{"formula": "TlSbSi2Se6", "sg": "P-1", "xc": "DFT-HSE06", "theoretical VBM–CBM gap [eV]": 2.53}
{"formula": "Zr3TaN2", "sg": "Cmcm", "case": "(110) facet", "xc": "DFT-r2SCAN", "γ_surf [J/m^2]": 2.43}
{"formula": "W2AlGeSi2", "sg": "P4mm", "case": "(001) facet", "xc": "DFT-r2SCAN", "γ_surf [J/m^2]": 1.76}
{"formula": "BaAuAs", "sg": "P63/mmc", "xc": "DFT-r2SCAN", "mean atomic volume [Å3/atom]": 27.6}
{"formula": "Rb3K3Sn2O3I4", "sg": "P-3m1", "xc": "r²SCAN+rVV10", "calculated density [g/cc]": 4.12, "ΔE vs. competing phases [meV/atom]": 25, "cohesion energy [eV atom⁻¹]": 3.42}
{"formula": "BaInI3", "sg": "Pnma", "xc": "DFT-r2SCAN", "calculated density [g/cc]": 4.67, "cohesion energy [eV atom⁻¹]": 3.09}
{"formula": "MoRu2", "sg": "P63/mmc", "case": "(0001) facet, slab: large", "xc": "DFT-r2SCAN", "energy of nitrogen adsorption with the regularized-restored SCAN (r²SCAN) functional [eV]": -1.15, "energy of oxygen adsorption with the regularized-restored SCAN (r²SCAN) functional [eV]": -0.63, "nitrogen adsorption energy minus oxygen adsorption energy with the r2SCAN meta-GGA functional [eV]": -0.52}
{"formula": "Cr4Mo2O9", "sg": "P-3c1", "xc": "r²SCAN+U", "rigidity modulus [GPa]": 100, "E [GPa]": 261}
{"formula": "Sr2CaAl2As2P2", "sg": "C2/c", "xc": "a search for surface states (r²SCAN)", "remark": "may differ on a face or cut of like energy", "surface band gap (semilocal DFT) [eV]": 1.65}
{"formula": "YCu3O6", "sg": "C2/m", "case": "(001) surface", "xc": "r²SCAN+U+rVV10", "ionisation energy [eV]": 6.39}
{"formula": "Y23CuAl8O48", "sg": "P1", "xc": "DFT-r2SCAN", "rigidity modulus [GPa]": 69, "E [GPa]": 180}
{"formula": "Ni6SnSb", "sg": "P4/mmm", "case": "(102) surface, no spin", "xc": "DFT-r2SCAN", "γ_surf [J/m^2]": 1.48}
{"formula": "CaCu6HgW8O32", "sg": "C2", "xc": "r²SCAN+U", "remark": "the magnetic order is undecided", "largest atomic magnetic moment [μ_B]": 0.75, "magnetization [T]": 0.04, "E(lowest non-FM order) − E(FM) [meV per magnetic atom]": -3}
{"formula": "ScMo3N6", "sg": "P6322", "case": "(11-24) facet", "xc": "DFT-r2SCAN", "γ_surf [J/m^2]": 1.08}
{"formula": "epsilon-TaN", "sg": "P-62m", "xc": "DFT-r2SCAN", "rigidity modulus [GPa]": 199, "E [GPa]": 497, "experiment": "Young's modulus = 575.65 GPa (ε, 293 K)"}
{"formula": "CaYNiGa3", "sg": "I-4m2", "xc": "RPA on RPBE's orbitals, for r²SCAN's lowest face", "surface formation energy calculated within the random-phase approximation (RPA) [J/m^2]": 0.64}
{"formula": "Pd17Se15", "sg": "Pm-3m", "xc": "DFT (LDA)", "formation energy from the elements [eV atom⁻¹]": -0.34}
{"formula": "GeSe", "sg": "Pnnm", "case": "(310) facet", "xc": "r²SCAN+D4", "γ_surf [J/m^2]": 0.29}
{"formula": "Ba23HgSb8(BO3)8", "sg": "P3m1", "case": "(11-20) facet", "xc": "DFT-r2SCAN", "remark": "perhaps lowered by a distortion", "γ_surf [J/m^2]": 0.70}
{"formula": "SrCaAl4Te8", "sg": "P422", "case": "carriers: holes", "xc": "DFT-HSE06", "hole mass mh along the lowest-mass direction with the HSE06 hybrid functional [m_0]": 0.24, "maximum effective mass of holes over all directions with the HSE06 hybrid functional [m_0]": 1.20, "assured valence-band density of states effective mass at the HSE06 level [m_0]": 0.78, "hole Fermi surface complexity factor (HSE06)": 1.9, "assured valence-band Fermi surface complexity factor Nv*K* from HSE06": 1.9, "HSE06 minimum direct VB1–VB2 splitting near the VBM [eV]": 0.15}
{"formula": "Mn4Co5Si4", "sg": "P-43m", "xc": "DFT-r2SCAN", "mean atomic volume [Å3/atom]": 12.6}
{"formula": "Sr2Nb6OF16", "sg": "I4/m", "xc": "DD-r²SCANH with spin-orbit coupling", "theoretical VBM–CBM gap [eV]": 2.70}
{"formula": "Pd2IrO6", "sg": "P42/mnm", "case": "(110) facet", "xc": "DFT-PBEsol", "γ_surf [J/m^2]": 1.02}
{"formula": "NaPaPd6", "sg": "P4/mmm", "case": "(201) facet", "xc": "DFT-r2SCAN", "vacuum work function [eV]": 3.91}
{"formula": "K2PbZnO4", "sg": "Pc", "xc": "DFT-HSE06", "theoretical smallest direct gap [eV]": 2.48}
{"formula": "BaNi2P4", "sg": "Fddd", "case": "(100) surface, no spin", "xc": "DFT-r2SCAN", "vacuum work function [eV]": 3.75}
{"formula": "BaYHO2", "sg": "P4/mmm", "case": "(001) facet", "xc": "DFT-r2SCAN", "remark": "may be polar", "γ_surf [J/m^2]": 1.10}
{"formula": "Al3RuO6", "sg": "C2", "xc": "DFT-HSE06", "formation energy from the elements [eV atom⁻¹]": -2.57}
{"formula": "BaPdGa6", "sg": "P4/mmm", "case": "(201) surface", "xc": "r²SCAN+rVV10", "vacuum work function [eV]": 3.46}
{"formula": "Si3SbAs2", "sg": "C2/m", "xc": "DFT-HSE06", "theoretical VBM–CBM gap [eV]": 1.41}
{"formula": "W(N3)6", "sg": "P-3", "case": "H interstitial", "xc": "the study of a defect in HSE06 (with r²SCAN+rVV10's lattice and size correction)", "HSE06 acceptor ionisation energy of the defect, measured from the top of the valence band [eV]": 2.76, "HSE06 energy separation between the deepest defect level and the nearest band edge [eV]": 0.92, "interstitial H donor level below the CBM (HSE06) [eV]": 0.92, "HSE06 defect formation energy of interstitial hydrogen in the +1 charge state (Fermi level at the VBM, H2 gas reservoir) [eV]": -1.20}
{"formula": "Be2PoTe", "sg": "P-4m2", "case": "H interstitial", "xc": "r²SCAN, against HSE06's band edges", "donor CTL below the CB minimum [eV]": 1.48, "acceptor transition level relative to the valence band maximum [eV]": 0.61, "deepest defect level measured from the nearest band edge [eV]": 0.61, "E_f(H_i⁺, EF = E_VBM) [eV]": 1.53}